DFT results

With r2SCAN+rVV10, we obtain for a Cl adatom on Cu(111) (remark: not checked against measurements) an adsorption energy from the free atom (negative if bound) of -3.520 eV.
Calculations on a single C adatom on clean tetragonal W2N(001) (β-Mo2N structure) with RPBE (remark: not checked against measurements; the adatom is metastable, as it's lower once it enters or rearranges the surface; the surface is metastable, as it has a lower form) yield an adsorption energy from the free atom (negative if bound) of -7.393 eV.
Calculations on a single Ti adatom on clean Si(100)-p(2×2) with buckled dimers with r2SCAN+rVV10 (remark: this method missed its lab check on metal adatoms) yield an adsorption energy from the free atom (negative if bound) of -5.088 eV.
With RPBE, we obtain for a Fe adatom on Ni(111) (remark: the same calculation in r2SCAN+rVV10 missed its lab check on metal adatoms) an adsorption energy from the free atom (negative if bound) of -3.460 eV.